HSE06-D3(BJ)//r²SCAN+rVV10 predicts that the etch step (*O)3SiF + HF(g) → (*O)2SiF2 + *OH (HF breaking the Si-O back bond; once the site has reacted with 1 HF) on α-quartz SiO₂(0001) with a bare, siloxane-reconstructed surface (cell area 1.44 nm²) (remark: r2SCAN+rVV10 missed its lab check on barriers) has an E(TS) − E(adsorbed reactants) of 1.23 eV, a transition-state energy minus the sum of the isolated reactant energies of 0.95 eV and an Ea,rev of 0.68 eV.